At the r2SCAN + T-matrix and Boltzmann transport level, H on Se's site in zinc-blende ZnSe (F-43m) (charge +1, H relaxed off the site, no free-carrier scattering, 1e20 defects/cm³) (remark: this method missed its lab check on dopants that give free carriers; the defect's scattering is probably a little low) shows a lattice thermal conductivity at 300 K with defect scattering from force-constant changes only of 9.54 W/m·K. According to HSE06 (partly with r2SCAN force constants) + T-matrix and Boltzmann transport, calcium incorporated on the carbon sublattice in 4H-SiC (P6₃mc) (4H, Ca displaced from the h C lattice site, +3 charge state, 1 unpaired electron, no free-carrier scattering, directional average) (remark: the same calculation in r2SCAN missed its lab check on dopants that give free carriers; the defect's scattering is probably a little low; leaves out scattering by the defect's spin or reorientation; may not be converged in the phonon mesh; rough, as it's largely extrapolated to long waves; rough, as its electronic state depends on the k-points) has a phonon heat conductivity for 1 × 10²¹ defects per cubic centimeter at 300 K of 38.6 W/m·K. At the r2SCAN + T-matrix and Boltzmann transport level, K on Si's site in β-Si3N4 (P63/m) (charge -3, K relaxed off the site, like an interstitial beside a vacancy, no free-carrier scattering, 1e20 defects/cm³) (remark: this method missed its lab check on dopants that give free carriers; the defect's scattering is probably a little low; this method makes the pure crystal's conductivity far too high; rough, as a distortion around the defect is nearly unstable) shows a lattice thermal conductivity perpendicular to the c axis at 300 K of 63.5 W/m·K and a lattice contribution to the thermal conductivity in the c direction at 300 K of 105 W/m·K. According to HSE06 (partly with r2SCAN force constants) + T-matrix and Boltzmann transport, chromium incorporated on the zinc sublattice in ZnO (charge state +2, 2 unpaired electrons, free-carrier scattering neglected, defect concentration 1 × 10²⁰ cm⁻³) (remark: the same calculation in r2SCAN missed its lab check on dopants that give free carriers; the defect's scattering is probably a little low; leaves out scattering by the defect's spin or reorientation) has a lattice thermal conductivity perpendicular to the c axis at 300 K of 40.6 W/m·K and a lattice contribution to the thermal conductivity in the c direction at 300 K of 40.6 W/m·K. At the r2SCAN + T-matrix and Boltzmann transport level, chlorine incorporated on the antimony sublattice in AlSb (1×10²⁰ cm⁻³ neutral defects, chlorine relaxed off-site into a vacancy–interstitial-like configuration) (remark: this method missed its lab check) shows a phonon thermal conductivity at 300 K with the defect's mass mismatch but unchanged force constants of 34.5 W/m·K and a lattice thermal conductivity at 300 K with defect scattering from force-constant changes only of 14.6 W/m·K. At the PBEsol (partly with r2SCAN force constants) + T-matrix and Boltzmann transport level, arsenic incorporated on the aluminum sublattice in AlN (1×10²⁰ defects per cm³ in the -1 charge state, 1 unpaired spin each, without phonon-carrier scattering, isotropic average) (remark: the same calculation in r2SCAN missed its lab check on dopants that give free carriers; the defect's scattering is probably a little low; leaves out scattering by the defect's spin or reorientation; from a small supercell, whose images affect the defect strongly) shows a lattice thermal conductivity at 300 K with defect scattering from force-constant changes only of 114 W/m·K. At the PBEsol (partly with r2SCAN force constants) + T-matrix and Boltzmann transport level, H on Sb's site in zinc-blende GaSb (F-43m) (neutral, H relaxed off the site, like an interstitial beside a vacancy) (remark: the same calculation in r2SCAN missed its lab check; from a small supercell, whose images affect the defect strongly; the host's gap nearly or wholly closes in this functional; rough, as an atom is too loosely held to be harmonic) shows a lattice thermal conductivity at 300 K for a defect concentration of 1 × 10¹⁷ cm⁻³ of 29.5 W/m·K, a k_L (300 K, defect conc. 1e18 cm⁻³) of 26.3 W/m·K, a phonon contribution to the thermal conductivity at 300 K with 1 × 10¹⁹ defects per cm³ of 17.1 W/m·K and a κ_L at 300 K with 1 × 10²⁰ defects/cm³ of 6.93 W/m·K. At the HSE06 (partly with r2SCAN force constants) + T-matrix and Boltzmann transport level, barium on a lattice site in C (Fd3̄m) (charge state +2, 2 unpaired electrons, free-carrier scattering neglected, defect concentration 1 × 10²⁰ cm⁻³) (remark: the same calculation in r2SCAN missed its lab check on dopants that give free carriers; leaves out scattering by the defect's spin or reorientation; from a small supercell, whose images affect the defect strongly) shows a lattice thermal conductivity κ_L at 300 K for a boundary mean free path of 20 nm of 60.1 W/m·K, a lattice thermal conductivity κ_L at 300 K for a boundary mean free path of 100 nm of 153 W/m·K and a lattice thermal conductivity κ_L at 300 K for a boundary mean free path of 1000 nm of 275 W/m·K. At the PBEsol (partly with r2SCAN force constants) + T-matrix and Boltzmann transport level, cerium incorporated on the zinc sublattice in ZnInGaO₄ (R3m) (ordered approximant, 1e20 defects/cc, each with charge +2, excl. free-carrier scattering, directional avg.) (remark: the same calculation in r2SCAN missed its lab check on dopants that give free carriers; the defect's scattering is probably a little low; the real, disordered material conducts heat much less well) shows a lattice thermal conductivity at 300 K with defect scattering from force-constant changes only of 15.1 W/m·K. According to HSE06 (partly with r2SCAN force constants) + T-matrix and Boltzmann transport, silicon incorporated on the zirconium sublattice in monoclinic ZrO₂ (P2₁/c) (uncharged defect, silicon relaxed away from the ideal site, mean over crystal directions) (remark: the same calculation in r2SCAN missed its lab check; the host's anharmonic force constants fit less well than usual) has a lattice thermal conductivity at 300 K for a defect concentration of 1 × 10¹⁷ cm⁻³ of 10.6 W/m·K, a k_L (300 K, defect conc. 1e18 cm⁻³) of 10.6 W/m·K, a phonon contribution to the thermal conductivity at 300 K with 1 × 10¹⁹ defects per cm³ of 10.3 W/m·K, a κ_L at 300 K with 1 × 10²⁰ defects/cm³ of 8.45 W/m·K and a phonon heat conductivity for 1 × 10²¹ defects per cubic centimeter at 300 K of 4.53 W/m·K. At the r2SCAN + T-matrix and Boltzmann transport level, chromium incorporated on the indium sublattice in bixbyite In₂O₃ (In site with C2 symmetry, neutral charge state, 3 unpaired electrons, defect concentration 1×10²⁰ cm⁻³) (remark: this method missed its lab check; leaves out scattering by the defect's spin or reorientation) shows a lattice thermal conductivity κ_L at 300 K for a boundary mean free path of 20 nm of 3.64 W/m·K, a lattice thermal conductivity κ_L at 300 K for a boundary mean free path of 100 nm of 6.09 W/m·K and a lattice thermal conductivity κ_L at 300 K for a boundary mean free path of 1000 nm of 10.3 W/m·K. According to r2SCAN + T-matrix and Boltzmann transport, tungsten incorporated on the indium sublattice in InN (charge +3, defect conc. 1E20 cm-3, w/o free-carrier scattering) (remark: this method missed its lab check on dopants that give free carriers; the defect's scattering is probably a little low) has a lattice thermal conductivity perpendicular to the c axis at 300 K of 50.4 W/m·K and a lattice contribution to the thermal conductivity in the c direction at 300 K of 52.1 W/m·K. According to PBEsol (partly with r2SCAN force constants) + T-matrix and Boltzmann transport, Nb on Ge's site in diamond-cubic Ge (Fd-3m) (charge +1, Nb relaxed off the site, like an interstitial beside a vacancy, no free-carrier scattering, 1e20 defects/cm³) (remark: the same calculation in r2SCAN missed its lab check on dopants that give free carriers; rough, as its electronic state depends on the k-points; the host's gap nearly or wholly closes in this functional; rough, as an atom is too loosely held to be harmonic; the force constants are rough; sensitive to a small gap between the defect's levels) has a phonon thermal conductivity at 300 K with the defect's mass mismatch but unchanged force constants of 48.6 W/m·K and a lattice thermal conductivity at 300 K with defect scattering from force-constant changes only of 18.0 W/m·K. At the r2SCAN + T-matrix and Boltzmann transport level, nickel incorporated on the boron sublattice in zinc-blende BP (charge state +1, free-carrier scattering neglected) (remark: this method missed its lab check on dopants that give free carriers; rough, as its electronic state depends on the k-points) shows a lattice thermal conductivity at 300 K for a defect concentration of 1 × 10¹⁷ cm⁻³ of 463 W/m·K, a k_L (300 K, defect conc. 1e18 cm⁻³) of 408 W/m·K, a phonon contribution to the thermal conductivity at 300 K with 1 × 10¹⁹ defects per cm³ of 269 W/m·K and a κ_L at 300 K with 1 × 10²⁰ defects/cm³ of 109 W/m·K. According to PBEsol (partly with r2SCAN force constants) + T-matrix and Boltzmann transport, rhodium on a lattice site in Si (charge state q = 0, spin S = 1/2, defect density 1×10²⁰ cm⁻³) (remark: the same calculation in r2SCAN missed its lab check; leaves out scattering by the defect's spin or reorientation; rough, as its electronic state depends on the k-points) has a lattice thermal conductivity κ_L at 300 K for a boundary mean free path of 20 nm of 10.9 W/m·K, a lattice thermal conductivity κ_L at 300 K for a boundary mean free path of 100 nm of 18.7 W/m·K and a lattice thermal conductivity κ_L at 300 K for a boundary mean free path of 1000 nm of 25.5 W/m·K. At the PBEsol (partly with r2SCAN force constants) + T-matrix and Boltzmann transport level, silicon incorporated on the tellurium sublattice in ZnTe (charge -2, defect conc. 1E20 cm-3, w/o free-carrier scattering) (remark: the same calculation in r2SCAN missed its lab check on dopants that give free carriers; the defect's scattering is probably a little low; the change in the bonds probably reaches beyond the atoms calculated) shows a lattice thermal conductivity at 300 K with defect scattering from force-constant changes only of 17.2 W/m·K. At the PBEsol (partly with r2SCAN force constants) + T-matrix and Boltzmann transport level, ruthenium incorporated on the gallium sublattice in GaP (charge state +1, free-carrier scattering neglected) (remark: the same calculation in r2SCAN missed its lab check on dopants that give free carriers; the defect's scattering is probably a little low; from a small supercell, whose images affect the defect strongly) shows a lattice thermal conductivity at 300 K for a defect concentration of 1 × 10¹⁷ cm⁻³ of 96.9 W/m·K, a k_L (300 K, defect conc. 1e18 cm⁻³) of 96.4 W/m·K, a phonon contribution to the thermal conductivity at 300 K with 1 × 10¹⁹ defects per cm³ of 92.3 W/m·K, a κ_L at 300 K with 1 × 10²⁰ defects/cm³ of 68.7 W/m·K and a phonon heat conductivity for 1 × 10²¹ defects per cubic centimeter at 300 K of 32.4 W/m·K. At the r2SCAN + T-matrix and Boltzmann transport level, silver incorporated on the germanium sublattice in zinc-blende GeSi (ordered approximant, net defect charge -1 e, 1×10²⁶ defects/m³, e-ph scattering omitted) (remark: this method missed its lab check on dopants that give free carriers; rough, as its electronic state depends on the k-points; the real, disordered material conducts heat much less well; sensitive to a small gap between the defect's levels) shows a phonon thermal conductivity at 300 K with the defect's mass mismatch but unchanged force constants of 93.6 W/m·K and a lattice thermal conductivity at 300 K with defect scattering from force-constant changes only of 32.8 W/m·K. At the PBEsol (partly with r2SCAN force constants) + T-matrix and Boltzmann transport level, lead incorporated on the gallium sublattice in monoclinic Ga₂O₃ (octahedrally coordinated Ga site, q = +1, defect density 1e20 cm⁻³, without phonon-carrier scattering, orientation-averaged) (remark: the same calculation in r2SCAN missed its lab check on dopants that give free carriers; the defect's scattering is probably a little low) shows a lattice thermal conductivity at 300 K with defect scattering from force-constant changes only of 15.5 W/m·K. According to r2SCAN + T-matrix and Boltzmann transport, sulfur incorporated on the oxygen sublattice in cassiterite (SnO₂) (isotropic average, with 1e20 neutral defects per cm³) (remark: this method missed its lab check) has a lattice thermal conductivity κ_L at 300 K for a boundary mean free path of 20 nm of 10.4 W/m·K, a lattice thermal conductivity κ_L at 300 K for a boundary mean free path of 100 nm of 18.4 W/m·K and a lattice thermal conductivity κ_L at 300 K for a boundary mean free path of 1000 nm of 28.2 W/m·K.